First-principles data

We ran r²SCAN+rVV10 on AsO$_2$ (Pnma) and found that its electron mass (along b) is 0.61 m_e, its electron mass (along c) is 1.1 m_e and its electron mass (along a) is 2.3 m_e.
When C2H4N4 (Cc) is calculated with r²SCAN + spin-orbit coupling, the valence spin splitting is 1 meV and the conduction spin splitting is 0.00 meV.
We ran r2SCAN meta-GGA on the 119Sn nuclear gamma resonance (NGR) spectrum of CuSnAsSe$_3$ (P2$_1$/m) and found that its isomer shift against CaSnO3 or SnO2 (Sn) is 3.61 mm/s, its quadrupole splitting (Sn) is -0.59 mm/s, its field gradient Vzz (Sn) is 7.06 ×10²¹ V/m² and its field gradient's asymmetry (Sn) is 0.31.
We ran r2SCAN meta-GGA on BiTa7O19 (P-6c2) and found that its bulk modulus is 200 GPa.
When CsTl(SH)$_2$ (I4/m) is calculated with r²SCAN+rVV10, the distance to the next valence band is 0.04 eV.
When La$_3$NpP$_2$N$_8$ (P$\bar{3}$m1) is calculated with r2SCAN meta-GGA, the field gradient Vzz (P) is -3.67 ×10²¹ V/m² and the field gradient's asymmetry (P) is 0.00.
We ran r2SCAN meta-GGA on Cs$_3$BO$_3$ (Pbam) and found that its volume is 22.8 Å³ per atom.
We ran r²SCAN+rVV10 on La$_4$GeBiSe$_2$ (P2/m) and found that its band centre from the Fermi level (filled shells, Ge 4p) is -1.30 eV, its electrons per atom (filled shells, Bi 6s) is 1.5, its band centre from the Fermi level (filled shells, Bi 6s) is -10.71 eV, its electrons per atom (filled shells, Bi 6p) is 3.6, its band centre from the Fermi level (filled shells, Bi 6p) is -2.15 eV and its electrons per atom (filled shells, Se 4p) is 4.6.
When Fe2Ga (P63/mmc) is calculated with r2SCAN meta-GGA, the site moments (Ga) is -0.08 μB.
We ran r2SCAN meta-GGA on TiReSi (P$\bar{6}$2m) and found that its plasma frequency is 2.31 eV, its rms Fermi velocity is 3.79 ×10⁵ m/s, its resistivity times mean free path is 35.7 ×10⁻¹⁶ Ω m², its lowest plasma frequency is 1.74 eV, its highest plasma frequency is 3.15 eV and its resistivity times mean free path along best axis is 19.6 ×10⁻¹⁶ Ω m².
We ran r2SCAN meta-GGA on ZrAu (P4/mmm) and found that its absorption of a small sphere in water (400 to 700 nm) is 26 μm²/μm³ and its absorption of a small sphere in water (700 to 1350 nm) is 5.0 μm²/μm³.
When Sc$_6$IrP$_2$ (P$\bar{6}$2m) is calculated with r2SCAN meta-GGA (remark: metallic, and in good metals electrons carry most of the heat), the bulk over shear modulus is 2.15, the longitudinal sound speed is 5.63 km/s, the transverse sound speed is 3.02 km/s, the mean sound speed is 3.37 km/s, the Debye temperature is 373 K and the minimum lattice thermal conductivity is 0.90 W/(m K).